SnY3As4 (Pm-3m) by OFR2 (remark: doubtful: it includes the strain energy of another functional's geometry) => energy relative to the composition-weighted average of SnAs and YAs in their Fm-3m forms 78.52 meV atom⁻¹